DFT results

We ran r2SCAN meta-GGA on Li(O<sub>2</sub>)<sub>4</sub> (R-3m) and found that its α<sub>s</sub> (opaque sample) is 72 %, its T<sub>lum</sub> (film thickness 10 nm) is 95 %, its width of the hyperbolic region is 0.56 eV and its interband ε<sub>2</sub> averaged over 800–2500 nm is 4.6. When Ba<sub>2</sub>GeN<sub>2</sub> (Cmce) is calculated with r2SCAN meta-GGA, the α<sub>s</sub> (opaque sample) is 75 %, the T<sub>lum</sub> (film thickness 10 nm) is 65 %, the width of the hyperbolic region is 0.36 eV and the interband ε<sub>2</sub> averaged over 800–2500 nm is 2.6.